{"formula": "GeSiO4", "sg": "P312", "xc": "PBEsol", "directional harmonic mean hole mass ⟨1/m_h*⟩⁻¹ [m₀]": 2.093}
{"formula": "ZrHfN2", "sg": "P-6m2", "case": "-1.2% biaxial strain in the (0001) plane", "xc": "LDA+SOC", "density of states N(E) averaged over approximately E_F ± 0.2 eV [states/eV per atom]": 0.268}
{"formula": "NbGaTe4", "sg": "P2/m", "xc": "PBE+D3(BJ)", "volume per atom [Å3/atom]": 27.0}
{"formula": "GaLiAsCl", "sg": "I212121", "xc": "PBE", "softest optical mode frequency at q = 0 (negative if unstable) [cm⁻¹]": 48.84}
{"formula": "InNbTiC", "sg": "P63mc", "xc": "PBE", "ρ [g/cm3]": 7.170, "average nearest-neighbor distance [angstrom]": 2.369, "a [angstrom]": 3.144, "length of lattice vector c [angstrom]": 14.48, "Ti-site bond length averaged over the 3 nearest neighbours [angstrom]": 2.122}
{"formula": "WMo2VS8", "sg": "P3m1", "case": "-1.5% biaxial strain in the (0001) plane", "xc": "PBE+D3(BJ)", "density of states N(E) averaged over approximately E_F ± 0.4 eV [states/eV per atom]": 0.172, "spin polarization near E_F [%]": -15.63, "largest on-site spin moment [μ_B]": 0.627, "E_strain [meV per atom]": 7.081, "mean biaxial stress (tension positive) [GPa]": -4.348}
{"formula": "ZrAl2SrO6", "sg": "P4/mmm", "xc": "PBE", "volume per atom [Å3/atom]": 10.3}
{"formula": "CaSrPI", "sg": "Pmm2", "case": "at 3 GPa", "xc": "GW (G₀W₀@PBEsol)", "theoretical minimum direct energy gap [eV]": 2.150}
{"formula": "Mo2NbTaZr4N8", "sg": "Fmm2", "case": "+3% biaxial strain in the (001) plane, other dimensions held", "xc": "PBEsol", "average nearest-neighbor distance [angstrom]": 2.235, "shortest Nb–neighbor distance in the first coordination shell [angstrom]": 2.225, "maximum first-shell Nb–neighbour separation r_max [angstrom]": 2.254}
{"formula": "V2SeS", "sg": "C2/m", "case": "-1.5% uniaxial strain along [010]", "xc": "PBEsol", "volume per atom [Å3/atom]": 13.9}
{"formula": "Al2NP", "sg": "P3m1", "xc": "PBEsol", "volume per atom [Å3/atom]": 14.9}
{"formula": "WCdMgGeO6", "sg": "R3", "xc": "PET-OMat-S (machine-learned potential)", "elastic modulus C44 [GPa]": 44.68, "ν (Hill average)": 0.317, "speed of sound (longitudinal, polycrystalline) [km s⁻¹]": 5.063, "v_t (polycrystal) [km s⁻¹]": 2.622, "Debye temperature from elastic constants [K]": 372.0}